Compound & Symmetry & System & Theory & Remark & Result \\
\hline
CrGePO & P4/nmm, #129 & - & r2SCAN & - & d ln μ/d ln V of the magnetic moment μ 0.27; bulk modulus (K) 48.3 GPa \\
TiSrCs$_2$Cl$_6$ & Fm-3m, #225 & - & r2SCAN+U+rVV10 & - & energy offset ΔE to the next same-spin valence band 0.00 eV \\
La2Rh5Cu2Sb & P4/mbm & - & r2SCAN & - & per-atom electron population of the occupied La(5d) states 2.3; occupied La 5d band center relative to the Fermi level -2.80 eV; per-atom electron population of the occupied La(4f) states 0.3; occupied La 4f band center relative to the Fermi level -1.78 eV; per-atom electron population of the occupied Rh(4d) states 8.4; occupied Rh 4d band center relative to the Fermi level -2.01 eV \\
TiSc$_2$K$_3$Te$_6$ & C2/m, #12 & - & r2SCAN+rVV10 & - & maximum integrated spin magnetization within an atomic sphere 0.92 μB \\
SnIn$_2$AuBa & I4mm, #107 & Mössbauer signal from 119Sn nuclei & r2SCAN & - & Sn isomer shift δ (vs. CaSnO$_3$ or SnO$_2$) 2.07 mm/s; quadrupolar splitting for Sn 0.20 mm/s; V$_{zz}$(Sn) -2.47 ×10²¹ V/m²; asymmetry parameter η of the Sn EFG tensor 0.00 \\
K2NaBiF6 & P21/c & - & r2SCAN & - & ΔE$_{hull}$ 26 meV per atom; energy of cohesion 3.87 eV/atom; mass density 4.13 g cm⁻³; DFT+SOC formation energy -2.780 eV/atom \\
Zn$_3$IrNi$_2$Zr$_3$ & P-62m, #189 & - & r2SCAN & metallic, and in good metals electrons carry most of the heat & electronic part of the thermal conductivity at room temperature derived from the electrical resistivity via the W–F law 13 W/(m K); bulk-to-shear modulus ratio 2.94; longitudinal elastic wave velocity (v$_l$) 4.91 km s⁻¹; shear wave velocity 2.37 km s⁻¹; average elastic wave velocity v$_m$ 2.67 km s⁻¹; characteristic Debye temperature Θ 316 K; κ$_{ph}$,min 0.85 W/(m K) \\
PdEuGe & P2$_1$/c, #14 & - & r2SCAN & - & modulus of elasticity in shear 23.8 GPa; elastic modulus (E) 62.5 GPa; Poisson's ratio ν 0.31; mass density 8.35 g cm⁻³; bulk modulus (K) 53.4 GPa; A^U 1.0 \\